DFT results

According to MACE-MPA-0 (machine-learned potential), TaTiN$_2$ (space group Imm2) (remark: without LO-TO splitting) has a top optical phonon of 572 cm-1. According to DFT (PBEsol), Cr3MnSe4 (space group P2/m) (remark: not the ground state; doubtful) has a density of 6.316 g/cm³ and a lattice constant a of 5.830 Å.